DFT results

| Crystal | System | Method | Remark | Result |
|---|---|---|---|---|
| gas-phase reaction SnMe4 + H2S → SnMe3(SH) + CH4 | - | ωB97M-V//PBE0-D3(BJ) | not checked against measurements | ΔrH(298 K) -88.0 kJ/mol; G(products) − G(reactants) at 298 K and 1 bar -90 kJ/mol; G(products) − G(reactants) at 500 K and 1 bar -92 kJ/mol; G(products) − G(reactants) at 700 K and 1 bar -93 kJ/mol |
| the gas-phase protolysis Ir(C2H4)2Cp + HCl → Ir(C2H4)2Cl + CpH | - | PW6B95-D3(BJ)//ωB97X-D3(BJ) | the same calculation in ωB97M-V missed its lab check on transition metals' reaction enthalpies | reaction enthalpy ΔHr (298 K) 114.2 kJ/mol |
| gas-phase oxidative addition RhCp + CH3OH → RhH(CH3O)Cp | - | PBE0-D3(BJ)//ωB97X-D3(BJ) | the same calculation in ωB97M-V missed its lab check on transition metals' reaction enthalpies | reaction enthalpy ΔHr (298 K) -108.0 kJ/mol |
| gas-phase reaction Al(tBu)3 → AlH(tBu)2 + Me2C=CH2 | - | ωB97M(2)//PBE0-D3(BJ) | not checked against measurements | ΔrH(298 K) 81.4 kJ/mol |
| gas-phase reaction MoOF4 + SiH(NH2)3 → MoH(OSi(NH2)3)F4 | second reactant: a molecular model of a hydride on nitride; surface modeled: silicon nitride | r2SCAN-D4//ωB97X-D3(BJ) (ωB97X-V for some structures) | not checked against measurements; the new group bends back onto the metal, which a surface may not allow | reaction enthalpy ΔHr (298 K) -43.4 kJ/mol |
| gas-phase reaction V(OMe)4 → VH(OMe)3 + HCHO | - | ωB97M(2)//PBE0-D3(BJ) | not checked against measurements | ΔrH(298 K) 222.5 kJ/mol |
| insertion Al(CH3)2Cl(g) + SiF2(g) → Al(SiF2CH3)(CH3)Cl(g) | - | ωB97M-V//ωB97X-D3(BJ) | - | reaction enthalpy ΔHr (298 K) -112.5 kJ/mol; molar Gibbs energy change on reaction at 100 °C and a pressure of 1 bar -53.3 kJ/mol; molar Gibbs energy change on reaction at 200 °C and a pressure of 1 bar -37.0 kJ/mol; molar Gibbs energy change on reaction at 300 °C and a pressure of 1 bar -20.7 kJ/mol; molar Gibbs energy change on reaction at 400 °C and a pressure of 1 bar -4.6 kJ/mol |
| the gas-phase reaction CH2CHCHCHCCH → CH2CHCHCCCH + H | - | optB88-vdW//PBE0-D3(BJ) | not checked against measurements | heat of reaction, ΔH, at 298 K 397.3 kJ/mol |
| gas-phase reaction Sc(acac)3 → Sc(CH3C(O)CHCO)(acac)2 + CH3 | acac: acetylacetonate | RPBE//PBE0-D3(BJ) | not checked against measurements | heat of reaction, ΔH, at 298 K 338.5 kJ/mol |
| oxidative addition RhCl(PF3)(g) + SiH4(g) → RhH(SiH3)Cl(PF3)(g) | - | ωB97M-V//ωB97X-D3(BJ) | this method missed its lab check on transition metals' reaction enthalpies | reaction enthalpy ΔHr (298 K) -162.8 kJ/mol; molar Gibbs energy change on reaction at 100 °C and a pressure of 1 bar -108.2 kJ/mol; molar Gibbs energy change on reaction at 200 °C and a pressure of 1 bar -93.5 kJ/mol; molar Gibbs energy change on reaction at 300 °C and a pressure of 1 bar -78.9 kJ/mol; molar Gibbs energy change on reaction at 400 °C and a pressure of 1 bar -64.6 kJ/mol |
| gas-phase ligand exchange Si(CH3)3(N(CH3)2) + AlH3 → SiH(CH3)3 + AlH2(N(CH3)2) | - | r2SCAN-D4//ωB97X-D3(BJ) | not checked against measurements | reaction enthalpy ΔHr (298 K) -48.2 kJ/mol |
| the gas-phase oxidative addition Ru(CH3)Cp(CO) + HI → RuH(CH3)CpI(CO) | - | r2SCAN-D4//ωB97X-D3(BJ) | the same calculation in ωB97M-V missed its lab check on transition metals' reaction enthalpies | reaction enthalpy ΔHr (298 K) -150.6 kJ/mol |
| the gas-phase ligand exchange TaI5 + SiH2Cl2 → TaClI4 + SiH2ClI | - | r2SCAN-D4//ωB97X-D3(BJ) | not checked against measurements | reaction enthalpy ΔHr (298 K) -3.0 kJ/mol |
| gas-phase reaction Co(iPr-amd)2 + HF → CoF(iPr-amd) + HiPr-amd | iPr-amd: N,N'-diisopropylacetamidinato | PBE0-D3(BJ) | not checked against measurements | ΔrH(298 K) 27.9 kJ/mol; reaction entropy at 298 K and 1 bar 66 J/(mol K) |
| the gas-phase reaction Al(CH3)3 + SiCl(OSiH3)3 → Al(CH3)2Cl + Si(CH3)(OSiH3)3 | second reactant: a molecular model of a chloride; surface modeled: silica | CCSD(T)//ωB97X-D3(BJ) | not checked against measurements | reaction enthalpy ΔHr (298 K) -81.4 kJ/mol |
| gas-phase reaction Si(CH3)3(OCH(CH2N(CH3)2)(CH3)) → CH3N(CH3)CH2C(CH3)O + SiH(CH3)3 | - | r2SCAN+rVV10//PBE0-D3(BJ) | not checked against measurements | heat of reaction, ΔH, at 298 K 162.0 kJ/mol |
| oxidative addition IrH(CO)3(g) + SiH4(g) → IrH2(SiH3)(CO)3(g) | - | ωB97M-V//ωB97X-D3(BJ) | this method missed its lab check on transition metals' reaction enthalpies | reaction enthalpy ΔHr (298 K) -119.5 kJ/mol; molar Gibbs energy change on reaction at 100 °C and a pressure of 1 bar -64.1 kJ/mol; molar Gibbs energy change on reaction at 200 °C and a pressure of 1 bar -48.8 kJ/mol; molar Gibbs energy change on reaction at 300 °C and a pressure of 1 bar -33.7 kJ/mol; molar Gibbs energy change on reaction at 400 °C and a pressure of 1 bar -18.7 kJ/mol |
| gas-phase reaction Al(iPr-amd)(C2H5)2 → Al(C2H5)2 + iPr-amd | iPr-amd: N,N'-diisopropylacetamidinate | r2SCAN+rVV10//PBE0-D3(BJ) | not checked against measurements | heat of reaction, ΔH, at 298 K 489.3 kJ/mol |
| gas-phase reaction CH3N(CH3)CHO → CH3N(CH2)CHO + H | - | r2SCAN+rVV10//PBE0-D3(BJ) | not checked against measurements | heat of reaction, ΔH, at 298 K 368.6 kJ/mol |
| the gas-phase ligand exchange InCl3 + Si2H6 → InHCl2 + SiH3SiH2Cl | - | r2SCAN-D4//ωB97X-D3(BJ) | not checked against measurements | reaction enthalpy ΔHr (298 K) 2.7 kJ/mol |
| the gas-phase reaction Al(CH3)ClF → Al(CH3)F + Cl | - | rev-vdW-DF2//PBE0-D3(BJ) | not checked against measurements | heat of reaction, ΔH, at 298 K 479.4 kJ/mol |
| gas-phase reaction TeH(NiPr2) → TeH(NHiPr) + propene | - | ωB97M(2)//PBE0-D3(BJ) | not checked against measurements | ΔrH(298 K) 68.4 kJ/mol |
| gas-phase reaction ZrCp2Me2 + H2O → ZrCp2Me(OH) + CH4 | - | CCSD(T)//PBE0-D3(BJ) | not checked against measurements | ΔrH(298 K) -153.8 kJ/mol |
| gas-phase reaction GeCl3(NEt2) → GeCl3(NHEt) + C2H4 | - | r2SCAN-D4//PBE0-D3(BJ) | not checked against measurements | ΔrH(298 K) 78.8 kJ/mol |
| gas-phase reaction CH2F2 → CH2F + F | - | ωB97M(2)//PBE0-D3(BJ) | not checked against measurements | heat of reaction, ΔH, at 298 K 496.0 kJ/mol |
| gas-phase ligand-exchange reaction GeCl4 + Si2H6 → GeHCl3 + SiH3SiH2Cl | - | r2SCAN-D4//ωB97X-D3(BJ) | not checked against measurements | reaction enthalpy ΔHr (298 K) -25.1 kJ/mol |
| oxidative addition Ni(CO)3(g) + CH4(g) → NiH(CH3)(CO)3(g) | - | PW6B95-D3(BJ)//ωB97X-D3(BJ) | the same calculation in ωB97M-V missed its lab check on transition metals' reaction enthalpies; a species has a lower, rearranged form; the path may end in a higher isomer of the product | reaction enthalpy ΔHr (298 K) 145.0 kJ/mol |
| the gas-phase reaction Si(nPr)Cl3 + NH3 → Si(nPr)Cl2(NH2) + HCl | - | PBE0-D3(BJ) | - | ΔrH(298 K) 29.9 kJ/mol; reaction entropy at 298 K and 1 bar 5 J/(mol K) |
| gas-phase reaction Al(Me-amd)I2 → Al(CH3NC(CH3)NCH2)I2 + H | Me-amd: N,N'-dimethylacetamidinate | PBE0-D3(BJ) | not checked against measurements | heat of reaction, ΔH, at 298 K 355.0 kJ/mol; reaction entropy at 298 K and 1 bar 104 J/(mol K) |
| the gas-phase abstraction Ir(EtCp)(cod) + OH → Ir(cyclo[C(CHCH3)CHCHCHCH])(cod) + H2O | cod: 1,5-cyclooctadiene | PBE0-D3(BJ)//ωB97X-D3(BJ) | the same calculation in ωB97M-V missed its lab check on transition metals' reaction enthalpies | reaction enthalpy ΔHr (298 K) -121.0 kJ/mol |
| the gas-phase reaction SiMe3(NEt2) → SiMe3(NHEt) + C2H4 | - | PBE0-D3(BJ) | not checked against measurements | ΔrH(298 K) 85.6 kJ/mol; reaction entropy at 298 K and 1 bar 172 J/(mol K) |
| gas-phase reaction BH2(NEtMe) → BH3 + MeN=CHMe | - | CCSD(T)//PBE0-D3(BJ) | not checked against measurements | ΔrH(298 K) 235.5 kJ/mol |